First-principles data

When H_i–O_i in bixbyite diindium trioxide in Ia-3, No. 206 (charge 0, spin 1/2, about C1 symmetry, nucleus: In with 6 O at 2.13 to 2.21 Å, 2.13 Å from the atom with the most spin) is calculated with HSE06 (remark: this charge is never the stable one), the C_Q(¹¹⁵In) is 226 MHz, the asymmetry parameter of the electric-field-gradient (EFG) tensor is 0.25, the spin-up minus spin-down electron count in the atom's Voronoi cell is -0.007 electrons, the spin-up minus spin-down s occupation in the atom's PAW sphere is -0.005 electrons and the atomic p spin population ρ_p (PAW sphere) is -0.006 electrons.
When Au_Ga in indium gallium zinc oxide in P2/m, No. 10 (Ga and Zn ordered in rows, charge +1, spin 1/2, about Cs symmetry, nucleus: In with 6 O at 2.13 to 2.23 Å, 4.85 Å from the atom with the most spin, mean of 2 alike) is calculated with HSE06 (remark: the sign means little, as η is near 1), the C_Q(¹¹⁵In) is 160 MHz and the asymmetry parameter of the electric-field-gradient (EFG) tensor is 0.92.